DFT results

Q: What does HSE06 hybrid DFT give for interstitial O in rock-salt PbSe in Fm-3m?
A: The shortest O–Se bond length, q = 0 is 1.80 Å and the shortest O–Pb bond length, q = -2 is 2.31 Å.